DFT results

At the rev-vdW-DF2 level, BH3 adsorbed on Mo(321) (remark: this method missed its lab check on binding energies) shows a harmonic Gibbs free energy of adsorption at 10 Pa and 200 °C of -1.74 eV, a harmonic Gibbs free energy of adsorption at 10 Pa and 300 °C of -1.50 eV and a harmonic Gibbs free energy of adsorption at 10 Pa and 400 °C of -1.26 eV.